When a sheet of MoTe2 (molybdenum ditelluride) (two layers, parallel, Te over Te) is calculated with optB86b-vdW, the E_vac − E_VBM is 5.04 eV.